Computed values

| formula | system | functional | remark | result |
|---|---|---|---|---|
| β-Si<sub>3</sub>N<sub>4</sub>(0001) with 6.0 OH/nm² and 6.0 NH/nm² | reaction Mo(MeCp)(CO)2(NO) → Mo(MeCp)(CO)(NO)* + CO (Mo(MeCp)(CO)2(NO) = dicarbonyl(methylcyclopentadienyl)(nitrosyl)molybdenum), in-plane cell area 1.50 nm², pressure of the gas 10 Pa | transition-state theory on optB88-vdW//r2SCAN+rVV10 | r2SCAN+rVV10 missed its lab check on sticking probabilities; a lower path may exist; the slab has a lower form; with estimated vibrations | log10 of the net rate per site in s⁻¹, ignoring competing reactions (150 °C) -9.7; log10 of the net rate per site in s⁻¹, ignoring competing reactions (250 °C) -8.1; log10 of the net rate per site in s⁻¹, ignoring competing reactions (350 °C) -7.0; log10 of the net rate per site in s⁻¹, ignoring competing reactions (450 °C) -6.2 |
| OH-terminated a-WO<sub>3</sub> (4.1 OH/nm²) as a model for tungsten native oxide | reaction O-H* + MoCl5 → O-MoCl4* + HCl at a full inhibitor layer of butylphosphonic acid (bound by BuPO3H2 + OH* → PC4H10O3* + H2O; 1.4 per nm²), less one molecule per cell,, in-plane cell area 1.46 nm², pressure of the gas 10 Pa | transition-state theory on HSE06-D3(BJ)//r2SCAN+rVV10 | not checked against measurements; one patch of a glass that a learned potential made; with estimated vibrations | log10 of the net rate per site in s⁻¹, ignoring competing reactions (250 °C) 3.6; log10 of the net rate per site in s⁻¹, ignoring competing reactions (400 °C) 2.7; log10 of the net rate per site in s⁻¹, ignoring competing reactions (550 °C) 2.1 |
| methylated amorphous SiO2 (a model of SiOCH), with 2.8 Si-CH3 and 1.4 OH per nm² | reaction Ru(PhEt)(Et-chd) → Ru(PhEt)* + Et-chd (Ru(PhEt)(Et-chd) = (1-ethyl-1,4-cyclohexadiene)(ethylbenzene)ruthenium) at a full inhibitor layer of bis(dimethylamino)dimethylsilane (bound by SiMe2(NMe2)2 + H* → SiC4H12N* + C2H7N; 0.7 per nm²), 1.45 nm² cell, gas at 10 Pa | transition-state theory on HSE06-D3(BJ)//r2SCAN+rVV10 | not checked against measurements; a spectator ligand has slipped on or left its metal; no saddle was found; one patch of a glass that a learned potential made; the products lie above the transition state; the slab may have a lower form; with estimated vibrations | log10 of the net rate per site in s⁻¹, ignoring competing reactions (150 °C) -37.0; log10 of the net rate per site in s⁻¹, ignoring competing reactions (250 °C) -29.9; log10 of the net rate per site in s⁻¹, ignoring competing reactions (350 °C) -25.1 |
| OH-terminated amorphous Al<sub>2</sub>O<sub>3</sub> (7.2 OH nm⁻²) | reaction MoCl5 → MoCl4* + Cl* at a full inhibitor layer of CF3C2H4SH (bound by CF3C2H4SH + OH* → C3H4SF3* + H2O; 2.7 per nm²), less one molecule per cell,, in-plane cell area 1.11 nm², pressure of the gas 10 Pa | transition-state theory on rev-vdW-DF2//r2SCAN+rVV10 | not checked against measurements; a product has no bond to the surface, and might desorb; from a constrained structure, not a true saddle; one patch of a glass that a learned potential made; other bonds change too; the product can fall back, so it assumes a further step that takes 1 s; the slab has a lower form; with estimated vibrations | log10 of the net rate per site in s⁻¹, ignoring competing reactions (250 °C) -1.0; log10 of the net rate per site in s⁻¹, ignoring competing reactions (400 °C) -0.8; log10 of the net rate per site in s⁻¹, ignoring competing reactions (550 °C) -2.4 |
| clean Cu(111) | reaction [C11H19O2]* + HfCp(NMe2)3 → NMe2* + [C11H19O2]Hf(C5H5)(NMe2)2* (HfCp(NMe2)3 = (cyclopentadienyl)tris(dimethylamido)hafnium) at a full inhibitor layer of 2,2,6,6-tetramethyl-3,5-heptanedione (enol) (bound by Hthd → C11H19O2* + ½ H2; 1.3 per nm²), in-plane cell area 1.48 nm², pressure of the gas 10 Pa | transition-state theory on r2SCAN+rVV10 | not checked against measurements; a product has no bond to the surface, and might desorb; from a constrained structure, not a true saddle; the top may be a constrained point on the way into the layer; with estimated vibrations | log10 of the net rate per site in s⁻¹, ignoring competing reactions (150 °C) -10.8; log10 of the net rate per site in s⁻¹, ignoring competing reactions (250 °C) -9.2; log10 of the net rate per site in s⁻¹, ignoring competing reactions (350 °C) -8.1 |
| amorphous InGaZnO4 with 6.9 OH per nm² | reaction Ru(tmm)(CO)3 → Ru(tmm)(CO)2* + CO (Ru(tmm)(CO)3 = tricarbonyl(trimethylenemethane)ruthenium) at a full inhibitor layer of (dimethylamino)trimethylsilane (bound by SiMe3(NMe2) + H* → SiC3H9* + C2H7N; 3.4 per nm²), less one molecule per cell,, 1.16 nm² cell, gas at 10 Pa | transition-state theory on HSE06-D3(BJ)//r2SCAN+rVV10 | not checked against measurements; from a constrained structure, not a true saddle; one patch of a glass that a learned potential made; the slab has a lower form; with estimated vibrations | log10 of the net rate per site in s⁻¹, ignoring competing reactions (150 °C) -23.7; log10 of the net rate per site in s⁻¹, ignoring competing reactions (250 °C) -19.3; log10 of the net rate per site in s⁻¹, ignoring competing reactions (350 °C) -16.3 |
| hydroxylated m-ZrO<sub>2</sub>(-111) slab carrying 4.5 bridging OH per nm² | reaction [C4H8O]H* + MoO2Cl2 → [C4H8O]MoOCl2(OH)* at a full inhibitor layer of butanal (bound by butanal + H* → C4H9O*; 3.0 per nm²), less one molecule per cell,, in-plane cell area 1.33 nm², pressure of the gas 10 Pa | transition-state theory on HSE06-D3(BJ)//r2SCAN+rVV10 | not checked against measurements; the product can fall back, so it assumes a further step that takes 1 s; with estimated vibrations | log10 of the net rate per site in s⁻¹, ignoring competing reactions (250 °C) -23.1; log10 of the net rate per site in s⁻¹, ignoring competing reactions (400 °C) -17.9; log10 of the net rate per site in s⁻¹, ignoring competing reactions (550 °C) -14.8 |
| amorphous HfO2 with 6.7 OH per nm² | reaction Hf(MeCp)2Me(OMe) → Hf(MeCp)2(OMe)* + Me* (Hf(MeCp)2Me(OMe) = methoxo(methyl)bis(methylcyclopentadienyl)hafnium), 1.19 nm² cell, gas at 10 Pa | transition-state theory on rev-vdW-DF2//r2SCAN+rVV10 | this method missed its lab check on sticking probabilities; a lower path may exist; one patch of a glass that a learned potential made; other bonds change too; the product can fall back, so it assumes a further step that takes 1 s; with estimated vibrations | log10 of the net rate per site in s⁻¹, ignoring competing reactions (150 °C) -10.3; log10 of the net rate per site in s⁻¹, ignoring competing reactions (250 °C) -11.4; log10 of the net rate per site in s⁻¹, ignoring competing reactions (350 °C) -12.3; log10 of the net rate per site in s⁻¹, ignoring competing reactions (450 °C) -13.0 |
| clean Ru(0001) | reaction Hf(NMe2)4 → C8H23HfN4* + H* (by C-H scission; Hf(NMe2)4 = tetrakis(dimethylamido)hafnium) at a full inhibitor layer of benzaldehyde (bound by benzaldehyde → C7H5O* + ½ H2; 2.5 per nm²), less one molecule per cell,, in-plane cell area 1.57 nm², pressure of the gas 10 Pa | transition-state theory on rev-vdW-DF2//r2SCAN+rVV10 | not checked against measurements; assumes that the H is carried off; with estimated vibrations | log10 of the net rate per site in s⁻¹, ignoring competing reactions (150 °C) -5.2; log10 of the net rate per site in s⁻¹, ignoring competing reactions (250 °C) -5.5; log10 of the net rate per site in s⁻¹, ignoring competing reactions (350 °C) -5.6 |
| clean Mo(110) | reaction MoOCl4 → MoOCl3* + Cl* at a full inhibitor layer of butanal (bound by butanal → C4H7O* + ½ H2; 5.9 per nm²), in-plane cell area 1.54 nm², pressure of the gas 10 Pa | transition-state theory on rev-vdW-DF2//r2SCAN+rVV10 | not checked against measurements; an unconfirmed saddle; each molecule is taken to wait as the bound ion; the adsorbed precursor is ionized, so this holds only at about one per cell; the inhibitors move aside, over an unknown barrier; the product can fall back, so it assumes a further step that takes 1 s; with estimated vibrations | log10 of the net rate per site in s⁻¹, ignoring competing reactions (250 °C) -10.0; log10 of the net rate per site in s⁻¹, ignoring competing reactions (400 °C) -9.2; log10 of the net rate per site in s⁻¹, ignoring competing reactions (550 °C) -10.0 |
| TiN (100), bare | reaction Ru(chd)(CO)3 → C9H7O3Ru* + H* (by C-H scission, on the surface's metal atoms; Ru(chd)(CO)3 = tricarbonyl(1,3-cyclohexadiene)ruthenium) at a full inhibitor layer of pyridine (bound by pyridine → C5H4N* + ½ H2; 4.5 per nm²), in-plane cell area 1.78 nm², pressure of the gas 10 Pa | transition-state theory on optB88-vdW//r2SCAN+rVV10 | not checked against measurements; from a constrained structure, not a true saddle; its electronic state is in doubt; the final products' energy is unknown; with estimated vibrations | log10 of the net rate per site in s⁻¹, ignoring competing reactions (150 °C) -36.1; log10 of the net rate per site in s⁻¹, ignoring competing reactions (250 °C) -29.6; log10 of the net rate per site in s⁻¹, ignoring competing reactions (350 °C) -25.1 |
| clean W(110) | reaction Hf(NEtMe)4 → C12H31HfN4* + H* (by C-H scission; Hf(NEtMe)4 = tetrakis(ethylmethylamido)hafnium) at a full inhibitor layer of bis(dimethylamino)dimethylsilane (bound by SiMe2(NMe2)2 → SiC4H12N* + C2H6N*; 1.3 per nm²), in-plane cell area 1.48 nm², pressure of the gas 10 Pa | transition-state theory on optB88-vdW//r2SCAN+rVV10 | not checked against measurements; a product has no bond to the surface, and might desorb; an unconfirmed saddle; assumes that the H is carried off; with estimated vibrations | log10 of the net rate per site in s⁻¹, ignoring competing reactions (150 °C) -14.9; log10 of the net rate per site in s⁻¹, ignoring competing reactions (250 °C) -13.5; log10 of the net rate per site in s⁻¹, ignoring competing reactions (350 °C) -12.4 |
| clean Co(0001) | reaction Mo(C6H6)2 → Mo(C6H6)* + C6H6*, in-plane cell area 0.84 nm², pressure of the gas 10 Pa | transition-state theory on optB88-vdW//r2SCAN+rVV10 | r2SCAN+rVV10 missed its lab check on sticking probabilities; a higher saddle may lie on the way; a structure isn't fully relaxed; crowded by its periodic images; the adsorbed molecule has a nearly broken bond; the saddle covers only part of the step; with estimated vibrations | log10 of the net rate per site in s⁻¹, ignoring competing reactions (150 °C) 1.7; log10 of the net rate per site in s⁻¹, ignoring competing reactions (250 °C) 3.6; log10 of the net rate per site in s⁻¹, ignoring competing reactions (350 °C) 3.8; log10 of the net rate per site in s⁻¹, ignoring competing reactions (450 °C) 3.4 |
| Cu<sub>2</sub>O(100) with 5.6 bridging OH/nm² (model of native copper oxide) | reaction C6H11O* + H* → C6H12O at a full inhibitor layer of 3-hexyne (bound by hexyne + H* → C6H11*; 2.8 per nm²), supercell area of 1.43 nm² | transition-state theory on rev-vdW-DF2//r2SCAN+rVV10 | r2SCAN+rVV10 missed its lab check on layers' densities and losses | log10 of the net rate per site in s⁻¹, ignoring competing reactions (150 °C) -11.1; log10 of the net rate per site in s⁻¹, ignoring competing reactions (250 °C) -5.3; log10 of the net rate per site in s⁻¹, ignoring competing reactions (350 °C) -1.4; log10 of the net rate per site in s⁻¹, ignoring competing reactions (450 °C) 1.4 |
| Si<sub>0.5</sub>Ge<sub>0.5</sub>(100)-(2×1) with the dangling bond of each dimer atom saturated by one H | reaction Si-H* + GeH4 → Si-GeH3* + H2, in-plane cell area 1.22 nm², pressure of the gas 10 Pa | transition-state theory on optB88-vdW//r2SCAN+rVV10 | r2SCAN+rVV10 missed its lab check on sticking probabilities; one random arrangement of the alloy; other bonds change too; with estimated vibrations | log10 of the net rate per site in s⁻¹, ignoring competing reactions (150 °C) -20.0; log10 of the net rate per site in s⁻¹, ignoring competing reactions (250 °C) -15.7; log10 of the net rate per site in s⁻¹, ignoring competing reactions (350 °C) -12.8; log10 of the net rate per site in s⁻¹, ignoring competing reactions (450 °C) -10.6 |
| clean Ir(111) | reaction SiMe3(NMe2) → C5H14NSi* + H* (by C-H scission; SiMe3(NMe2) = (dimethylamino)trimethylsilane), in-plane cell area 1.02 nm², pressure of the gas 10 Pa | transition-state theory on rev-vdW-DF2//r2SCAN+rVV10 | this method missed its lab check on sticking probabilities; assumes that the H is carried off | log10 of the net rate per site in s⁻¹, ignoring competing reactions (150 °C) 4.3; log10 of the net rate per site in s⁻¹, ignoring competing reactions (250 °C) 3.3; log10 of the net rate per site in s⁻¹, ignoring competing reactions (350 °C) 2.3; log10 of the net rate per site in s⁻¹, ignoring competing reactions (450 °C) 1.6 |